Simulation summary

CsRb3Cl4 (Pm-3m) by GGA-PBEsol => calculated density 2.996 g/cm^3, average nearest-neighbor distance 3.326 Å, cell parameter a 6.652 Å, average distance between Rb and its 6 nearest neighbours 3.326 Å, average distance between Cs and its 6 nearest neighbours 3.326 Å
half-Heusler ScNiSb, at 5 GPa by HSE => calculated minimum direct band gap 1.702 eV
CdCl2-type CdBr2 (R-3m), +4.5% uniaxial strain along [11-20] by PBE+D3(BJ) => wavenumber of the lowest-lying optical phonon at the Brillouin zone centre (negative if imaginary) 73.50 1/cm, average κL at room temperature 1.294 W/(m K), lattice contribution to the thermal conductivity normal to the c axis at room temperature 1.664 W/(m K), mean κ_lat of the monoisotopic crystal at room temperature 1.297 W/(m K)
zinc-blende InSb (#216) by GGA-PBEsol (remark: doubtful) => calculated density 5.665 g/cm^3; vs experimental value: density = 5770 kg/m³, or 5.77 g/cm³ (cubic -43m)